Computed values

transition state of the gas-phase ligand exchange Ni(CH2CHCH2)Cp + AlCl3 → NiCpCl + Al(CH2CHCH2)Cl2, singlet path, step 1 of 2 by ωB97X-D3(BJ) (remark: spin-contaminated) -> Al–C separation for the bond created by the reaction 2.10 Å, Mayer bond order of the Al–C bond formed in the reaction 0.66
reactant complex of the gas-phase reaction Al(CH3CH(CH3)O)(CH3)2 + Si(OH)(OSiH3)3 → Al(CH3CH(CH3)O)(CH3)(OH) + Si(CH3)(OSiH3)3, singlet; second reactant: a molecular model of a lone silanol; surface modeled: silica by ωB97X-D3(BJ) -> interatomic distance R(Al-C) for the bond cleaved during the reaction 1.96 Å, Mayer bond order (MBO) of the Al–C bond cleaved during the reaction 1.15, interatomic distance R(Si-O) for the bond cleaved during the reaction 1.61 Å, Mayer bond order (MBO) of the Si–O bond cleaved during the reaction 1.38, Al–O separation for the bond created by the reaction 3.47 Å, Mayer bond order of the Al–O bond formed in the reaction 0.03